## SrCaBi2O6 in R3
r2SCAN results
lowest optical phonon at the zone centre (negative if imaginary): 87.82 cm⁻¹
mean electronic relative permittivity: 4.575
long-wavelength refractive index (mean over directions): 2.139
birefringence (extraordinary less ordinary index): 0.025